DFT results

Calculations on Mg2CdO3 in P-3m1 with r2SCAN's bands fitted to HSE06's (with spin-orbit coupling) yield a HSE06+SOC band gap of the bands used of 3.67 eV. Calculations on CuGa3P2Se2 in No. 115 (temperature: 300, bands: hse06, carriers: electrons, doping: 19) with r2SCAN's bands fitted to HSE06's (with spin-orbit coupling) yield a HSE06+SOC band gap of the bands used of 1.58 eV. Calculations on Zn2GaO2N in No. 36 (temperature: 600, bands: hse06, carriers: electrons, doping: 19) with r2SCAN's bands fitted to HSE06's (with spin-orbit coupling) yield a HSE06+SOC band gap of the bands used of 2.36 eV. With r2SCAN's bands fitted to HSE06's (with spin-orbit coupling), we obtain for Sc3InS6 in No. 141 (temperature: 600, bands: hse06, carriers: electrons, doping: 19) a HSE06+SOC band gap of the bands used of 1.83 eV.